Calculated properties

tin silicide Sn3Si7 (space group #119), -1% equibiaxial strain in (001) | GFN1-xTB (tight binding) (remark: without LO-TO splitting) | highest Γ-point phonon frequency 443 1/cm
Ba6SeTe3S2 (space group #5) | PET-MAD-S 1.6 (machine-learned potential) (remark: without LO-TO splitting) | highest Γ-point phonon frequency 185 1/cm